DFT results

crystal & symmetry & functional & net moment [μB/atom] \\
\hline
CrVO$_{4}$ & P$\bar{4}$2$_{1}$m & PBE+U & 0.50 \\
CsNaTe$_{2}$ & I4/mcm & r²SCAN+rVV10 & 0.00 \\
Ca$_{8}$Mg$_{7}$Ni$_{2}$ & I4/mmm & DFT (r2SCAN) & 0.00 \\
Sr$_{3}$Cr$_{2}$O$_{5}$ & Immm & DFT (r2SCAN) & 0.00 \\
Ba$_{3}$Bi$_{5}$O$_{12}$ & P1 & DFT (r2SCAN) & 0.00 \\
GdMoC2 & P63/mmc & DFT (r2SCAN) & 1.76 \\
KAuO$_{2}$ & Pmmm & rev-vdW-DF2 & 0.00 \\
Fe$_{3}$GeH & Pm$\bar{3}$m & DFT (r2SCAN) & 1.58 \\
BaGe$_{3}$ & P6$_{3}$/mmc & DFT (r2SCAN) & 0.00 \\
MnCo$_{2}$Ge$_{2}$ & I4/mmm & DFT (PBE) & 0.79 \\
pyrite-type MgTe2 & Pa-3 & rev-vdW-DF2 & 0.00 \\
Rb$_{3}$Bi$_{2}$Br$_{9}$ & P$\bar{3}$m1 & r²SCAN+rVV10 & 0.00 \\
MgRu$_{2}$Sb & I4/mmm & DFT (r2SCAN) & 0.00 \\
Rb$_{2}$NaCoCl$_{6}$ & Fm$\bar{3}$m & DFT (PBE) & 0.00 \\
TlS & P6$_{3}$/mmc & r²SCAN+rVV10 & 0.00 \\
Tl$_{2}$HgI$_{4}$ & P2$_{1}$ & r²SCAN+rVV10 & 0.00 \\